Simulation summary

Calculations on Eu$_2$FeVO$_6$ (P2$_1$/c) with r2SCAN+U yield a V/N of 11.6 Å3/atom. With r²SCAN, we obtain for ErMn$_6$Ge$_6$ (P6/mmm) a modulus of rigidity of 97.7 GPa, a tensile modulus of 236 GPa, a ν of 0.21, a volumetric mass density of 8.24 g cm⁻³, a bulk modulus of 135 GPa and a universal anisotropic index of 0.11. With r²SCAN, we obtain for MgRh$_8$ (I4/mmm) an interband imaginary permittivity ε″ at 3 eV of 15 and an interband imaginary permittivity ε″ at 5 eV of 4.8. With r²SCAN, we obtain for half-Heusler GdAuPb an unsigned on-site spin magnetic moment (Gd, w/ SOC) of 7.05 μB. With r2SCAN+rVV10, we obtain for K$_3$Y$_2$ScSe$_6$ (C2/m) a ⟨q$_{Bader}$⟩(K) of 0.79 e, a ⟨q$_{Bader}$⟩(Y) of 1.97 e, a ⟨q$_{Bader}$⟩(Sc) of 1.84 e and a ⟨q$_{Bader}$⟩(Se) of -1.36 e. Calculations on YRuRhP$_2$ (I$\bar{4}$m2) with r²SCAN yield an abs. cross section per particle volume (small sphere in water, 400–700 nm) of 17 μm²/μm³ and an abs. cross section per particle volume (small sphere in water, 700–1350 nm) of 5.0 μm²/μm³. Calculations on LaPd$_2$ (Cmcm) with r²SCAN yield a ⟨q$_{Bader}$⟩(La) of 1.50 e and a ⟨q$_{Bader}$⟩(Pd) of -0.75 e. Calculations on benitoite-type KCaP$_3$O$_9$ with r²SCAN yield a ΔE(VB1–VB2) of 0.08 eV. With r2SCAN+rVV10, we obtain for Al$_2$AmSe$_4$ (Cccm) (remark: One compound that might be among its lowest competing phases, Al5Am9Se21 (structure by analogy, space group R3, with 70 atoms in its primitive cell), went uncalculated, so the energy above the hull may be too low) a convex hull distance ΔE$_{hull}$ of 0.0 meV/atom. With r²SCAN, we obtain for CaPd$_2$Sb (Pnma) an abs(C$_Q$) for Pd of 91.8 MHz, a highest NQR transition frequency for Pd of 24.4 MHz, a Sb-site V$_{zz}$ of 14.5 ×10²¹ V/m², an EFG asymmetry parameter η at the Sb site of 0.29, an abs(C$_Q$) for Sb of 190 MHz and a highest NQR transition frequency for Sb of 56.0 MHz. Calculations on CaMgCu10 (Pmmm) with r²SCAN yield a Ca-site V$_{zz}$ of 2.47 ×10²¹ V/m², an EFG asymmetry parameter η at the Ca site of 0.03, an abs(C$_Q$) for Ca of 2.43 MHz, a highest NQR transition frequency for Ca of 0.521 MHz, a Mg-site V$_{zz}$ of 1.69 ×10²¹ V/m² and an EFG asymmetry parameter η at the Mg site of 0.02. With r²SCAN, we obtain for Ta3S5 (P1) a DOS(E$_F$) of 0.047 per eV per atom. With r²SCAN, we obtain for YSn$_3$ (Amm2) an abs. cross section per particle volume (small sphere in water, 400–700 nm) of 12 μm²/μm³ and an abs. cross section per particle volume (small sphere in water, 700–1350 nm) of 2.9 μm²/μm³. With r2SCAN + spin-orbit coupling, we obtain for ordered W$_{0.5}$Mo$_{0.5}$Cr$_7$ (P4/mmm) a magnetocrystalline anisotropy constant of -0.18 MJ/m³ and a magnetic anisotropy energy (MAE) of -0.017 meV per magnetic atom. With r²SCAN, we obtain for Ni$_4$RhPt$_4$ (I4/mmm) a site-resolved magnetic moment (Ni) of 1.00 μB, a site-resolved magnetic moment (Rh) of 1.10 μB and a site-resolved magnetic moment (Pt) of 0.40 μB. With r²SCAN, we obtain for HfTi$_2$Ni$_2$Pd$_2$As$_4$ (Pm) a Hf-site V$_{zz}$ of -6.56 ×10²¹ V/m², an EFG asymmetry parameter η at the Hf site of 0.63, an abs(C$_Q$) for Hf of 535 MHz and a highest NQR transition frequency for Hf of 110 MHz. Calculations on Sc$_6$P$_5$S (C2/m) with r²SCAN yield an interband imaginary permittivity ε″ at 0.5 eV of 0.70, an interband imaginary permittivity ε″ at 0.75 eV of 0.23, an interband imaginary permittivity ε″ at 1 eV of 1.6, an interband imaginary permittivity ε″ at 1.25 eV of 4.9, an interband imaginary permittivity ε″ at 1.5 eV of 9.0 and an interband imaginary permittivity ε″ at 2 eV of 10. Calculations on La$_3$Mg$_4$Si$_4$ (Immm) with r²SCAN yield an intraband plasma frequency of 2.44 eV, a square root of the mean-square Fermi velocity of 3.23 ×10⁵ m/s, a resistivity–mean free path product (ρλ) of 32.6 ×10⁻¹⁶ Ω m², a minimum plasma frequency of 2.36 eV, a largest intraband plasma frequency of 2.57 eV and a ρλ product along the best axis of 31.5 ×10⁻¹⁶ Ω m². With r²SCAN, we obtain for Sc2PdZn6 (C2/m) an optical reflectivity R at 450 nm of 49 %, an optical reflectivity R at 550 nm of 53 %, an optical reflectivity R at 633 nm of 60 % and an optical reflectivity R at 650 nm of 61 %. With r²SCAN, we obtain for BaCa$_2$Ga$_4$ (Immm) a mean ε2 over 800–2500 nm (interband only, no Drude term) of 19. Calculations on NaLiH2 (R-3m) with r2SCAN shifted to the HSE06 gap yield a direct-transition absorption onset at α = 1 × 10⁴ cm⁻¹ of 5.22 eV, a calculated absorption threshold measured from the band-gap energy of 0.07 eV, a direct-transition absorption onset at α = 10 × 10⁴ cm⁻¹ of 5.23 eV, an α$_{dir}$(589 nm) of 0.00 per μm and an ideal solar conversion efficiency of a 0.5 micron thick PV cell without phonon-assisted absorption of 0.0 %. With r2SCAN+U, we obtain for TlNi(BO$_3$)$_2$ (R$\bar{3}$) an electron effective mass of 1.60 m_0. With r²SCAN, we obtain for Mn3FePd12 (P4/mmm) an intraband plasma frequency of 5.55 eV, a square root of the mean-square Fermi velocity of 4.72 ×10⁵ m/s, a resistivity–mean free path product (ρλ) of 9.71 ×10⁻¹⁶ Ω m², a minimum plasma frequency of 5.49 eV, a largest intraband plasma frequency of 5.59 eV and a ρλ product along the best axis of 9.45 ×10⁻¹⁶ Ω m². With r2SCAN+U+rVV10, we obtain for Mg$_4$NiO$_4$(OH)$_2$ (P$\bar{3}$m1) an in-plane (ab) electron effective mass of 2.7 m_0. Calculations on Sr$_3$Pd$_4$Bi$_2$ (C2/m) with r2SCAN+rVV10 yield a V/N of 25.6 Å3/atom. With HSE06, we obtain for C$_{12}$H$_{11}$ClN$_2$O (P2$_1$) a calculated bandgap of 4.21 eV. Calculations on MnNbS$_4$ (P2/m) with r2SCAN+rVV10 yield a V/N of 19.9 Å3/atom. With r2SCAN shifted to the HSE06 gap, we obtain for RbNaMgP2O7 (Pna21) a direct-transition absorption onset at α = 1 × 10⁴ cm⁻¹ of 7.67 eV, a calculated absorption threshold measured from the band-gap energy of 1.49 eV, a direct-transition absorption onset at α = 10 × 10⁴ cm⁻¹ of 8.49 eV, an α$_{dir}$(589 nm) of 0.00 per μm and an ideal solar conversion efficiency of a 0.5 micron thick PV cell without phonon-assisted absorption of 0.0 %. Calculations on Ti$_3$PtBe$_8$ (R3m) with r²SCAN yield a V/N of 10.6 Å3/atom. Calculations on AgSiF5 (C2/c) with r²SCAN yield an electron effective mass of 0.63 m_0. With r2SCAN+rVV10, we obtain for K5HCl4 (R-3m) an average QTAIM atomic volume of K of 21.9 Å^3, an average QTAIM atomic volume of H of 24.0 Å^3 and an average QTAIM atomic volume of Cl of 38.7 Å^3. Calculations on Y6SnS4 (Cmcm) with r²SCAN yield an enthalpy of formation of -1.85 eV per atom.